First-principles data

We ran HISS on a C dangling bond (backed by three Si) with added OH near the interface of SiO2 on the polar faces of 4H-SiC (0.9 Å into the 4H-SiC from interface 2, the C face, (000-1), of 4H-SiC against SiO2) (remark: one site in one model; the site was built around H, so may be tight; a lower structure may be missing; not checked against measurements) and found that its Eb (positive if bound) relative to an isolated OH radical at fixed charge +1 is 3.30 eV, its Eb (positive if bound) relative to an isolated OH radical at fixed charge 0 is 3.18 eV, its binding energy (positive if bound) relative to a free OH radical (Fermi level at the VBM of 4H-SiC) is 3.20 eV, its binding energy (positive if bound) relative to a free OH radical (Fermi level at mid-gap of 4H-SiC) is 3.18 eV and its binding energy (positive if bound) relative to a free OH radical (Fermi level at the CBM of 4H-SiC) is 1.78 eV.
When a Ga dangling bond (backed by two As and one O) with added OH near the interface of Al2O3 on cation-terminated In0.5Ga0.5As(001) (0.4 Å into the In0.5Ga0.5As from interface 1, the upper cation-terminated (001) face of In0.5Ga0.5As against Al2O3) is calculated with HSE06 (remark: one site in one model; the site was built around H, so may be tight; a lower structure may be missing; not checked against measurements), the Eb (positive if bound) relative to an isolated OH radical at fixed charge 0 is 4.07 eV, the binding energy (positive if bound) relative to a free OH radical (Fermi level at the VBM of In0.5Ga0.5As) is 3.22 eV, the binding energy (positive if bound) relative to a free OH radical (Fermi level at mid-gap of In0.5Ga0.5As) is 3.48 eV and the binding energy (positive if bound) relative to a free OH radical (Fermi level at the CBM of In0.5Ga0.5As) is 3.74 eV.